When tetragonal YCr2Si2 (I4/mmm, tetragonal) is calculated with PET-OMat-S (machine-learned potential), the volume is 16.1 A^3/atom.

We ran PBEsol on RbZnCoH6 (P312) and found that its Debye characteristic temperature from elastic data is 330.2 K.

We ran PBEsol on monoclinic Cu2SiTe3 (Cm, monoclinic) (Cm order) and found that its volume is 25.6 A^3/atom.

We ran WC on cubic Ag3VO4 (P-43m, cubic) (remark: doubtful: the gap is so narrow that the bands may be crossed or inverted) and found that its calculated smallest direct gap is 0.942 eV.